DFT results

* V2Pt (I4/mmm), (001) surface, 11.8 Å film: HSE (remark: doubtful: it includes the strain energy of another functional's geometry) specific surface energy 3.54 J/m2
* NdIr2Ge2 (P4/nmm), (100) surface, 4.2 Å film: PET-OMat-S (machine-learned potential) specific surface energy 1.25 J/m2
* ordered AlAs0.4Sb0.6 (Cm, #8), (010) slab, thickness t = 6.3 Å: HSE12s (remark: doubtful: it includes the strain energy of another functional's geometry) specific surface energy 0.73 J/m2
* Mg2C (Fm-3m, #225), (110) slab, thickness t = 11.5 Å: GGA-PBEsol specific surface energy 1.44 J/m2
* Mg5Ag4Cu (P4/mmm, #123), (101) slab, thickness t = 12.6 Å: GGA-PBEsol specific surface energy 1.20 J/m2
* MoInO4 (P21/c, #14), (001) slab, thickness t = 7.3 Å: r²SCAN (remark: doubtful: it includes the strain energy of another functional's geometry) specific surface energy 0.55 J/m2
* Cu6InSn (P-6m2, #187), (11-20) slab, thickness t = 5.4 Å: HISS (remark: doubtful: it includes the strain energy of another functional's geometry) specific surface energy 1.10 J/m2
* Y2RhSi2 (P4/mbm, #127), (100) slab, thickness t = 13.0 Å: PET-MAD-S 1.6 (machine-learned potential) specific surface energy 1.64 J/m2